Calculated properties

hybrid DFT (HSE06) gives a vacancy of O in monoclinic HfO2 (P21/c) (charge -2, spin 1, on the O site with 4 Hf at a mean 2.20 Å, about C1 symmetry, nucleus: Hf with 6 O at 2.06 to 2.28 Å, 3.86 Å from the atom with the most spin) (remark: hardly checked against measurements for such a metal; the ground state is unsure; the orbital term is left out, and may be large; the isotropic part lacks core polarization) an isotropic ¹⁷⁷Hf hyperfine coupling a of 22.4 MHz and an axial ¹⁷⁷Hf hyperfine coupling b (A∥ = a + 2b) of 2.51 MHz.